According to PBE0-D3(BJ)/SMD//B3LYP-D4 with no outer waters, the aqueous conversion of [Ti(C2O4)3]²⁻ (distorted octahedral, singlet, ligand bound by 6 carboxyl O) to [Ti(C2HO4)(C2O4)2(OH)]²⁻ (octahedral, singlet, ligand bound by 5 carboxyl O, protonated at carboxyl O) (balanced by liquid water; ligand, in any protonation state: oxalate) (remark: not checked against measurements) has a standard Gibbs energy change (ΔG°, 25 °C) of 27.8 kJ mol⁻¹.